DFT-HSE06 run on triclinic Cs2O2Pb (No. 2) finished: calculated smallest direct gap = 2.70 eV, calculated electronic band gap E_g with SOC included = 2.69 eV, calculated SOC-corrected minimum direct gap = 2.69 eV
DFT-HSE06 run on triclinic Ag3O12V4 (No. 1) finished: calculated smallest direct gap = 0.81 eV
DFT-HSE06 run on Chevrel-phase MgMo3Se4 (No. 2) finished: calculated smallest direct gap = 2.05 eV, calculated electronic band gap E_g with SOC included = 1.91 eV
r2SCAN+rVV10 run on sumanene (C21H12) finished: calculated smallest direct gap = 2.99 eV
DFT-HSE06 run on tetragonal BaCu2O5Y (No. 123) finished: calculated smallest direct gap = 1.50 eV
DFT-HSE06 run on rhombohedral Cl12La7Ru (No. 148) finished: calculated smallest direct gap = 0.39 eV
DFT-HSE06 run on CsK2Ag3Bi2 (R-3m) finished: calculated smallest direct gap = 1.48 eV, calculated electronic band gap E_g with SOC included = 1.09 eV, calculated SOC-corrected minimum direct gap = 1.09 eV
r2SCAN+rVV10 run on orthorhombic C3H10N2TeZn (No. 57) finished: calculated smallest direct gap = 3.64 eV, calculated electronic band gap E_g with SOC included = 3.53 eV
DFT-HSE06 run on CsRu(PO4)2 (P-3) finished: calculated smallest direct gap = 2.16 eV
DFT-HSE06 run on Ba2CdZnO2Se2 (P3m1) finished: calculated smallest direct gap = 2.71 eV, calculated electronic band gap E_g with SOC included = 2.58 eV, calculated SOC-corrected minimum direct gap = 2.58 eV
DFT-HSE06 run on Ag2CrO5 (C2/c) finished: calculated smallest direct gap = 0.85 eV
DFT-HSE06 run on LiYSeS (R3m) finished: calculated smallest direct gap = 3.78 eV, calculated electronic band gap E_g with SOC included = 2.57 eV